Computed values

At the HSE06 level, a FrLiPo(100) slab (space group P4/nmm, #129) (15.4 Å slab) shows a surface energy γ of 0.22 J/m^2.

According to r2SCAN+D3(BJ)+SOC, the (110) surface of Pd4AuSn (space group C2/m) (7.1 Å film) has an electron work function of 4.73 eV.

At the r2SCAN level, a Co₂NiCu(112̄0) slab (space group P3m1, #156) (6.2 Å slab) shows a calculated VBM–CBM gap of 0.00 eV.

At the LDA level, Rb₂K₂RhO₄ (space group C2/m, #12) shows a max. atomic spin moment ms of 1.506 μ_B.